Simulation summary

1. m-zirconia, nearest-neighbor Oᵢ–Cl_O pair, ground-state configuration in each charge state: r2SCAN (remark: not checked against measurements) lowest of the three principal elastic dipole components, charge +1, Fermi level pinned to the VBM (positive = lattice dilation) 1.9 eV, intermediate principal value of the elastic dipole tensor (positive = expansive) for charge state +1, Fermi level at the VBM 7.7 eV, maximum eigenvalue of the elastic dipole tensor Pij for q = +1 and EF = E_VBM (positive = expansive) 21.8 eV
2. β-silicon nitride, Sb_N, ground-state configuration in each charge state: DD-r2SCAN (remark: not checked against measurements) lowest of the three principal elastic dipole components, charge +2, Fermi level pinned to the VBM (positive = lattice dilation) 7.3 eV, intermediate principal value of the elastic dipole tensor (positive = expansive) for charge state +2, Fermi level at the VBM 45.5 eV, maximum eigenvalue of the elastic dipole tensor Pij for q = +2 and EF = E_VBM (positive = expansive) 45.5 eV
3. rutile tin dioxide, In_Sn, ground-state configuration in each charge state: HSEsol (remark: the supercell may bias an open shell's anisotropy; not checked against measurements) P_min (q = 0), lowest principal value of the elastic dipole tensor Pij (P > 0 for expansion) 4.2 eV, P2 (q = 0), elastic dipole tensor eigenvalue with P1 ≤ P2 ≤ P3 (positive for expansion) 8.0 eV, elastic dipole tensor, max. principal value (q = 0, > 0 for expansion) 9.9 eV
4. alpha-Al2O3 (space group R-3c), vacancy of Al, in its lowest form at each charge: HSE06 (remark: the supercell may bias an open shell's anisotropy; not checked against measurements) lowest of the three principal elastic dipole components, charge -2, Fermi level pinned to the VBM (positive = lattice dilation) 1.7 eV, intermediate principal value of the elastic dipole tensor (positive = expansive) for charge state -2, Fermi level at the VBM 11.3 eV, maximum eigenvalue of the elastic dipole tensor Pij for q = -2 and EF = E_VBM (positive = expansive) 13.6 eV
5. fluorite calcium fluoride, nearest-neighbor Hᵢ–Hᵢ pair, ground-state configuration in each charge state: r2SCAN (remark: the pair may not be bound; not checked against measurements) lowest of the three principal elastic dipole components, charge +2, Fermi level pinned to the VBM (positive = lattice dilation) 4.3 eV, intermediate principal value of the elastic dipole tensor (positive = expansive) for charge state +2, Fermi level at the VBM 6.2 eV, maximum eigenvalue of the elastic dipole tensor Pij for q = +2 and EF = E_VBM (positive = expansive) 16.7 eV
6. cubic indium phosphide (space group F4̄3m), Si_P, ground-state configuration in each charge state: HSE06 P_min (q = 0), lowest principal value of the elastic dipole tensor Pij (P > 0 for expansion) -1.1 eV, P2 (q = 0), elastic dipole tensor eigenvalue with P1 ≤ P2 ≤ P3 (positive for expansion) 4.0 eV, elastic dipole tensor, max. principal value (q = 0, > 0 for expansion) 4.0 eV
7. 4H-silicon carbide, Ir_Si, ground-state configuration in each charge state: HSE06 (remark: not checked against measurements) lowest of the three principal elastic dipole components, charge +1, Fermi level pinned to the VBM (positive = lattice dilation) 5.0 eV, intermediate principal value of the elastic dipole tensor (positive = expansive) for charge state +1, Fermi level at the VBM 9.4 eV, maximum eigenvalue of the elastic dipole tensor Pij for q = +1 and EF = E_VBM (positive = expansive) 9.4 eV
8. alpha-quartz silica (space group P3₂21), Sc_Si, ground-state configuration in each charge state: DD-r2SCAN (remark: not checked against measurements) lowest of the three principal elastic dipole components, charge -1, Fermi level pinned to the VBM (positive = lattice dilation) 0.8 eV, intermediate principal value of the elastic dipole tensor (positive = expansive) for charge state -1, Fermi level at the VBM 4.5 eV, maximum eigenvalue of the elastic dipole tensor Pij for q = -1 and EF = E_VBM (positive = expansive) 10.5 eV
9. monoclinic gallium oxide, C_O, ground-state configuration in each charge state: DD-r2SCAN (remark: not checked against measurements) lowest of the three principal elastic dipole components, charge +4, Fermi level pinned to the VBM (positive = lattice dilation) 4.6 eV, intermediate principal value of the elastic dipole tensor (positive = expansive) for charge state +4, Fermi level at the VBM 12.6 eV, maximum eigenvalue of the elastic dipole tensor Pij for q = +4 and EF = E_VBM (positive = expansive) 18.5 eV
10. zinc-blende boron nitride, nearest-neighbor v_N–O_N pair, ground-state configuration in each charge state: r2SCAN (remark: the pair may not be bound; not checked against measurements) lowest of the three principal elastic dipole components, charge +2, Fermi level pinned to the VBM (positive = lattice dilation) -1.1 eV, intermediate principal value of the elastic dipole tensor (positive = expansive) for charge state +2, Fermi level at the VBM 0.8 eV, maximum eigenvalue of the elastic dipole tensor Pij for q = +2 and EF = E_VBM (positive = expansive) 1.5 eV
11. ferroelectric orthorhombic hafnium oxide, nearest-neighbor Ti_Hf–N_O pair, ground-state configuration in each charge state: HSE06 (remark: not checked against measurements) lowest of the three principal elastic dipole components, charge +1, Fermi level pinned to the VBM (positive = lattice dilation) -5.6 eV, intermediate principal value of the elastic dipole tensor (positive = expansive) for charge state +1, Fermi level at the VBM -1.5 eV, maximum eigenvalue of the elastic dipole tensor Pij for q = +1 and EF = E_VBM (positive = expansive) 2.9 eV
12. HZO (space group Pc), Arᵢ, ordered alloy, at the energy minimum of the migration path: r2SCAN (remark: depends on the cell's size; a rival form or path lies close; not checked against measurements) P_min (q = 0), lowest principal value of the elastic dipole tensor Pij (P > 0 for expansion) 17.1 eV, P2 (q = 0), elastic dipole tensor eigenvalue with P1 ≤ P2 ≤ P3 (positive for expansion) 24.1 eV, elastic dipole tensor, max. principal value (q = 0, > 0 for expansion) 34.4 eV
13. diamond-cubic germanium (space group Fd3̄m), Brᵢ, lowest-energy state along the hop path: DD-r2SCAN (remark: the same calculation in r2SCAN missed its lab check) lowest of the three principal elastic dipole components, charge +1, Fermi level pinned to the VBM (positive = lattice dilation) 6.6 eV, intermediate principal value of the elastic dipole tensor (positive = expansive) for charge state +1, Fermi level at the VBM 8.7 eV, maximum eigenvalue of the elastic dipole tensor Pij for q = +1 and EF = E_VBM (positive = expansive) 29.8 eV
14. hexagonal lanthanum oxide (space group P3̄m1), Bi_La, ground-state configuration in each charge state: DD-r2SCAN (remark: not checked against measurements) P_min (q = 0), lowest principal value of the elastic dipole tensor Pij (P > 0 for expansion) -0.8 eV, P2 (q = 0), elastic dipole tensor eigenvalue with P1 ≤ P2 ≤ P3 (positive for expansion) -0.8 eV, elastic dipole tensor, max. principal value (q = 0, > 0 for expansion) 0.1 eV
15. fcc aluminum, nearest-neighbor v_Al–Cu_Al pair, lowest-energy state along the hop path: r2SCAN (remark: a rival form or path lies close; the same calculation in PBEsol missed its lab check) P_min, lowest principal value of the elastic dipole tensor Pij (P > 0 for expansion) -6.8 eV, intermediate principal elastic dipole component (sign convention: positive = expansive) -5.3 eV, elastic dipole tensor, max. principal value (> 0 for expansion) -4.9 eV
16. carbon (space group Fd3̄m), nearest-neighbor Cᵢ–Cᵢ pair, ground-state configuration in each charge state: r2SCAN P_min (q = 0), lowest principal value of the elastic dipole tensor Pij (P > 0 for expansion) 23.9 eV, P2 (q = 0), elastic dipole tensor eigenvalue with P1 ≤ P2 ≤ P3 (positive for expansion) 56.9 eV, elastic dipole tensor, max. principal value (q = 0, > 0 for expansion) 84.6 eV